Simulation summary

Q: What does PBEsol give for the Fe-Ru-Ag compound Fe2Ru9Ag (P4/mmm)?
A: The ΔH_f is 0.3 eV atom⁻¹.

Task: estimate the PBEsol result for barium strontium magnesium sulfide (Ba2SrMgS4) (P2/m).
Answer: ΔH_f -1.9 eV atom⁻¹

Q: What does SevenNet-l3i5 (machine-learned potential) give for rubidium thulium selenide (RbTmSe2) (R-3m)?
A: The ΔH_f is -1.7 eV atom⁻¹.

Q: What does HSE06 give for a nanosheet of Nb2S2SeTe (remark: doubtful: it includes the strain energy of another functional's geometry)?
A: The ΔH_f is -1.0 eV atom⁻¹.

Task: estimate the r2SCAN+rVV10 result for Cu6Si2O7 (C2/m) (remark: doubtful: it includes the strain energy of another functional's geometry).
Answer: ΔH_f -1.4 eV atom⁻¹

Task: estimate the PET-MAD-S 1.6+D3(BJ) (machine-learned potential) result for GaSeS (P-1).
Answer: ΔH_f -0.6 eV atom⁻¹

Task: estimate the SevenNet-l3i5+D3(BJ) (machine-learned potential) result for COSe (R3m).
Answer: ΔH_f -0.3 eV atom⁻¹

Q: What does PET-OMat-S (machine-learned potential) give for VW3C2N2 (P3m1)?
A: The ΔH_f is -0.3 eV atom⁻¹.

Task: estimate the WC result for KCrS2O8 (P-3) (remark: doubtful: it includes the strain energy of another functional's geometry).
Answer: ΔH_f -1.7 eV atom⁻¹
In the lab, KCrS2O8 (trigonal) shows a formation enthalpy of -2352 kJ/mol.

Q: What does vdW-DF2 give for Al7NP6 (R3m) (remark: doubtful: it includes the strain energy of another functional's geometry)?
A: The ΔH_f is -0.8 eV atom⁻¹.

Task: estimate the PBE result for the V-Co-Al compound V3Co2Al (Fd-3m).
Answer: ΔH_f -0.1 eV atom⁻¹

Task: estimate the r2SCAN result for Ga4AlB3P8 (Pmm2).
Answer: ΔH_f -0.3 eV atom⁻¹

Q: What does r2SCAN give for gold niobium selenide (Au2NbSe) (R-3m)?
A: The ΔH_f is 0.2 eV atom⁻¹.

Task: estimate the PBEsol result for the Ir-Au compound Ir3Au (R-3m).
Answer: ΔH_f 0.2 eV atom⁻¹

Task: estimate the PBEsol result for Hg2GeSiP4 (I-4).
Answer: ΔH_f 0.0 eV atom⁻¹

Task: estimate the r2SCAN result for gold copper germanide (Au4Cu4Ge) (I4/mmm).
Answer: ΔH_f 0.1 eV atom⁻¹